| Formula | Symmetry | Functional | Theoretical minimum direct band gap (G0W0+SOC) [eV] | Theoretical minimum direct gap minus fundamental gap from G0W0 with spin-orbit coupling [eV] |
|---|---|---|---|---|
| magnesium orthogermanate | Fd$\bar{3}$m | G0W0@r²SCAN (with r²SCAN's spin-orbit coupling added) | 6.62 | 0.00 |
| CdC$_{6}$H$_{6}$O$_{6}$N$_{2}$·5H$_{2}$O | C2/c | G0W0@r²SCAN (with r²SCAN's spin-orbit coupling added) | 7.23 | 0.00 |
| InAl3N4 | Cm | G0W0@r²SCAN (with r²SCAN's spin-orbit coupling added) | 3.95 | 0.00 |
| InSiS3 | P-31m | G0W0@r²SCAN (with r²SCAN's spin-orbit coupling added) | 3.22 | 0.79 |